{"formula": "CaMnSi₂O₆", "sg": "R-3", "case": "-2% uniaxial strain along [11-20]", "xc": "rigid-ion Morse (force field)", "remark": "without LO-TO splitting", "top optical phonon [cm-1]": 927}